First-principles data

| Crystal | Theory | Remark | N-H bond length within the adsorbate [Å] |
|---|---|---|---|
| Hf(NH2)I4 adsorbed on Hf/N-terminated HfN(100) | rev-vdW-DF2 | the program warned about an electronic state | 1.03 |
| Ti(NH2)F4 adsorbed on N/Ti-terminated TiN(100) | rev-vdW-DF2 | - | 1.02 |